{"formula": "S-decorated O vacancy near the interface of amorphous Al2O3 on amorphous InGa3Zn2O8", "case": "0.3 Å into the amorphous InGa3Zn2O8 from interface 1", "xc": "HISS", "remark": "one site in one model; a metastable level in HSE06; the glass itself may hold the carrier; includes a wider rearrangement of the stack; an unsure charge correction; the same calculation in HSE06 missed its lab check", "transition level above valence band of amorphous InGa3Zn2O8 (+4/+3) [eV]": 3.73}
{"formula": "near-interfacial V_O in an amorphous HfO2/InGa3Zn2O8 bilayer, both layers amorphous", "case": "2.5 Å into the amorphous InGa3Zn2O8 from interface 1", "xc": "DFT (r2SCAN)", "remark": "one site in one model; a metastable level in HSE06; the glass itself may hold the carrier; the same calculation in HSE06 missed its lab check", "transition level above valence band of amorphous InGa3Zn2O8 (+1/0) [eV]": 1.44}